DFT results

| compound | symmetry | system | theory | remark | result |
|---|---|---|---|---|---|
| amorphous organosilicate dielectric (SiCOH) with a CH2 bridge fraction of 0.25 (model composition Si32C16O48H32) | - | one HCl molecule, at one cell's lowest site, centred 2.61 Å from the nearest atom of the undisturbed glass, closest contact H to O 2.00 Å | r2SCAN+rVV10 | not checked against measurements; the glass is a bond-switching model | solution energy (from the free gas, negative if bound) -0.47 eV; zero-point correction to the solution energy 0.05 eV |
| TiAl3 | I4/mmm | Ga on the Al site, the lowest of the inequivalent sites | optB86b-vdW on r2SCAN geometries | not checked against measurements | solution energy (against bulk Ga and bulk Al) -0.05 eV |